Simulation summary

Formula; Space group; Case; Theory; DOS within ~0.2 eV of EF [states/eV per atom]; Maximum atom-resolved spin moment [Bohr magnetons]
NiYSb; P63/mmc; lattice fixed to that of YNiAs; TPSS; 0.447; 0.000